With r2SCAN, we obtain for a Ga dangling bond (backed by two As and one O) with added OH near the interface of Al2O3 on cation-terminated In0.5Ga0.5As(001) (0.4 Å deep in In0.5Ga0.5As, from interface 1 at its cation-terminated top (001) face bordering Al2O3) (remark: one site in one model; the site was built around H, so may be tight; a lower structure may be missing; not checked against measurements) an EB vs. free OH radical, positive if bound, constant charge 0 of 4.22 eV, a binding energy (positive if bound) relative to a free OH radical (Fermi level at the VBM of In0.5Ga0.5As) of 3.66 eV, a binding energy (positive if bound) relative to a free OH radical (Fermi level at mid-gap of In0.5Ga0.5As) of 3.76 eV and a binding energy (positive if bound) relative to a free OH radical (Fermi level at the CBM of In0.5Ga0.5As) of 3.85 eV.

With r2SCAN, we obtain for an O dangling bond (backed by one Si) with added OH near the interface of SiO2 on Si(001) (z = 4.0 Å into amorphous SiO2, with z = 0 at interface 1) (remark: one site in one model; the site was built around H, so may be tight; a lower structure may be missing; not checked against measurements) a binding energy (positive if bound) relative to a free OH radical (Fermi level at the VBM of Si) of 1.08 eV, a binding energy (positive if bound) relative to a free OH radical (Fermi level at mid-gap of Si) of 0.70 eV and a binding energy (positive if bound) relative to a free OH radical (Fermi level at the CBM of Si) of 0.32 eV.